Simulation summary

Crystal	Symmetry	Case	Functional	Remark	Result
W(110)/a-Al2O3/W(110) stack with 6.2 extra O atoms per nm²	-	Al atom (bonded to 5 O at 1.80 to 1.93 Å; 3.0 Å into the amorphous Al2O3 from the electrode's outer plane) in a stack	r2SCAN ΔSCF	atoms' shifts narrowly missed their lab check; one small model of the interface; the stack has a lower, rebuilt form; the oxide's binding energies are probably too high	Al 2p binding energy relative to the Fermi level, calibrated to one measured line 74.93 eV
ZrSiO4	I41/amd, tetragonal	Y on the Zr site (Y_Zr), in its lowest form at each charge	DD-r2SCAN	the supercell may bias an open shell's anisotropy; not checked against measurements	algebraically smallest eigenvalue of Pij, the elastic dipole tensor, in the +1 charge state with EF at the valence-band edge (positive if the crystal expands) 13.1 eV; elastic dipole tensor, middle principal component, q = +1, EF at VBM, positive if the defect expands the lattice 17.3 eV; elastic dipole tensor, max. principal value (q = +1, EF at VBM, > 0 for expansion) 18.4 eV
P42/nmc tetragonal HfO2, Co on 9.38% of cation sites, compensating O vacancies on 4.69% of O sites	-	stress-free, one quasi-random Hf29Co3O61 cell	GGA-PBEsol	not checked against measurements; the tetragonal cell is distorted, and is tetragonal only on average; the gap is narrow, which makes responses unsure	direction-averaged optical permittivity 5.25
gaseous IrFCl3⁻	-	triplet, anion of: trichlorofluoroiridium	B2GP-PLYP-D3(BJ)//ωB97X-D3(BJ)	the singlet is spin-contaminated, so the true gap is probably about twice this	ΔE(triplet → singlet) excluding zero-point energy 0.32 eV
the gas-phase dissociative electron attachment e⁻ + TiF3(OH) → TiF2(OH) + F⁻	-	-	CCSD(T)//ωB97X-D3(BJ)	not checked against measurements	thermochemical onset at 0 K 2.43 eV
MeOH adsorbed on α-cristobalite SiO2(101) with 4.9 single silanols per nm²	-	coverage 0.61 per nm², intact	HSE06-D3//r2SCAN+rVV10	the same calculation in r2SCAN+rVV10 missed its lab check	adsorbate binding energy Eb (more negative = stronger binding) -0.80 eV
vacant O site near the boundary between non-crystalline Al2O3 and non-crystalline InGa3Zn2O8	-	0.8 Å into the amorphous InGa3Zn2O8 from interface 2, total charge +2, reaction: H in the O vacancy + H on a nearby anion → the vacancy + H2	HISS	one path at one site in one model; not checked against measurements	activation energy for the reverse reaction, Ea,r 1.29 eV
amorphous mixed oxide of indium, gallium and zinc in the atomic proportions 5:1:3	-	O atom (bonded to 3 In at 2.11 to 2.14 Å), defect-free, quenched sample 2	r²SCAN	such values missed their lab check; a learned potential made the glass	electric quadrupole coupling constant C_Q of the O-17 nucleus 4.67 MHz; electric-field-gradient (EFG) asymmetry η 0.15
wurtzite AlN with Mg on 33.3% of the cation sites and Ta on 16.7% of the cation sites	-	stress-free, one quasi-random Al24Mg16Ta8N48 cell	r2SCAN+rVV10	-	longitudinal acoustic velocity along c (open circuit) 6.87 km/s
a-InGaZnO4 cooled at a rate of 270 × 10¹² K/s	-	O atom (bonded to 2 Ga and 1 Zn; 2.48 Å from the defect) at interstitial H (charge -1; as H on metal; nearest metals Ga at 1.7 Å, In at 2.3 Å, Ga at 2.5 Å, Ga at 2.6 Å and Zn at 3.1 Å)	HSE06 on r2SCAN geometries	such values missed their lab check; a learned potential made the glass; usually not the lowest form at this charge	electric quadrupole coupling constant C_Q of the O-17 nucleus 5.12 MHz
lanthanum-doped Hf0.75Zr0.25O2, monoclinic P21/c polymorph, 12.5% cation-site substitution, 3.12% of O sites vacant as compensation	-	stress-free, one quasi-random Hf21Zr7La4O62 cell	GGA-PBEsol	not checked against measurements	direction-averaged optical permittivity 4.96
amorphous mixed oxide of indium, gallium and zinc in the atomic proportions 1:1:2	-	O atom (neighbours Zn at 1.96 Å (which has 4 O), In at 2.05 Å (4 O), In at 2.14 Å (5 O); 2.45 Å from the defect) at an O vacancy (charge +2; the missing O was bonded to 2 In and 1 Ga; nearest metals In at 2.2 Å, Ga at 2.5 Å, In at 2.5 Å, Zn at 3.4 Å and In at 3.9 Å)	LAK with a full core hole on r2SCAN geometries	such values missed their lab check; a learned potential made the glass; includes a lasting rearrangement of the glass	chemical shift of the O K absorption edge onset vs. the same atom with the defect absent -0.17 eV; defect-induced shift of the same atom's O K-edge absorption centroid -0.24 eV
gas-phase reaction [Be(NEtMe)2]2 → 2 Be(NEtMe)2	-	-	ωB97M(2)//PBE0-D3(BJ)	not checked against measurements	dissociation enthalpy (T = 298 K) 220.1 kJ mol⁻¹
single Co atom on S-deficient freestanding monolayer 1H-WS2, two neighbouring S atoms removed from the top surface	-	-	r2SCAN+rVV10	this method missed its lab check	binding energy at the global-minimum site with respect to the free atom, positive if bound 3.79 eV; energy at the penetration transition state, referenced to the free atom -0.45 eV; formation energy at the most stable site, referenced to bulk Co 1.11 eV; E_f of the penetration transition state (μ_Co = bulk Co) 4.44 eV; energy at the global minimum site vs. adatom on the pristine sheet -1.64 eV; relative energy of the pass-through transition state (zero: adatom on pristine sheet) 1.69 eV
beta-Si3N4	-	P on the N site (P_N), 6h N site, charge +1, 1 unpaired electron, no free-carrier scattering, 1e20 defects/cm³, averaged over directions	PBEsol (partly with r2SCAN force constants) + T-matrix and Boltzmann transport	the same calculation in r2SCAN missed its lab check on dopants that give free carriers; the defect's scattering is probably a little low; leaves out scattering by the defect's spin or reorientation; this method makes the pure crystal's conductivity far too high; rough, as an atom is too loosely held to be harmonic	κL (300 K, defect IFC perturbation only) 69.4 W/m·K
bare (100) face of TiN	-	C atom (bonded to 2 H and 2 C; one of 2 alike) of intact adsorbed 3-hexyne, coverage 0.86 per nm²	RPBE ΔSCF on r2SCAN+rVV10 geometries	not checked against measurements; a bond of the surface opens; the hole is probably overscreened in this small cell	core-level C 1s binding-energy shift (relative to C bonded to 2 H and 2 C in gaseous hexyne, after adding the adsorbate-free surface's work function) -2.93 eV
electron-impact ion-pair formation from gas-phase CoH(CO)2 producing CoH(CO)⁻ and CO⁺	-	-	B2GP-PLYP-D3(BJ)//ωB97X-D3(BJ)	not checked against measurements; the double hybrid and the other functionals disagree	thermochemical onset at 0 K 14.59 eV
As in place of one Cu atom 3.5 Å below the Al-terminated θ-CuAl2(001) surface	-	-	RPBE on rescaled rev-vdW-DF2 geometries	the same calculation in rev-vdW-DF2 missed its lab check on pure metals	ΔE for host + AsH3(g) → host with As in place of one Cu + 3/2 H2(g) + Cu(s) 1.01 eV
fluorinated monoclinic HfO2(-111), with 18.3 F per nm²	-	surface Hf atom (bonded to 4 F and 4 O; 2.2 Å below the adsorbate-free surface's top heavy atom; one of 2 alike) beside reacted HfI4 (split into HfI3 (on F) and I (on Hf)), coverage 0.76 per nm²	HSE06 ΔSCF on r2SCAN+rVV10 geometries	its lab check passed, but had no case like this; the surface is metastable, as it has a lower form; its calibration, in a metal, may not carry over; other products may be lower; less sure, as electrons probably drifted into a level that the hole pulls down; less sure for a transition metal in a compound	Hf 4f7/2 BE (vs. E_vac of the adsorbate-free surface, one-point calibration to experiment) 24.86 eV
monoclinic β-Ga2O3 (C2/m) with 8.33% of the Ga atoms replaced by Sn (3.2×10²¹ cm⁻³)	-	periodic array of neutral dopants, site beside 6 O, at the undoped r2SCAN lattice, site symmetry m, no spin-orbit coupling	r²SCAN	not checked against measurements; the Fermi level is uncertain	penetration of the Fermi level into the conduction band 1.848 eV
gas-phase reaction Ge(iPr)Cl3 → GeHCl3 + propene	-	-	ωB97M(2)//PBE0-D3(BJ)	not checked against measurements	enthalpy of activation at 298 K (one step) 367.6 kJ mol⁻¹
scission of AlH2Br* into AlHBr* and H* on γ-TiAl(110) terminated by Al	-	-	r2SCAN+rVV10//rev-vdW-DF2	the same calculation in rev-vdW-DF2 missed its lab check; the slab's lower magnetic state isn't used	saddle-point energy with respect to the gaseous reactant -2.28 eV
Si0.5Ge0.5(100)(2×1) with one F per dimer atom	-	etch step (*Ge)GeF3 → *GeF + GeF2(g) (GeF2 leaving; once the site has reacted with 2 F2), 1.22 nm² cell	r2SCAN+rVV10	one random arrangement of the alloy	new germanium–fluorine bond length in the product 1.78 Å
Mo(110)-(2×1)-O (θ = 1/2, 3-fold hollow sites)	-	C atom (in C6H13S; bonded to 3 H and C) of reacted HexSH (split into C6H13S (on Mo) and H (on Mo)), coverage 0.89 per nm²	r2SCAN on r2SCAN+rVV10 geometries	other products may be lower; the hole is probably overscreened in this small cell	C Bader charge (core-hole state, incl. hole charge) -1.12 e; increase in the adsorbate's Bader electron population with the core hole (an overestimate of the charge transfer) 0.27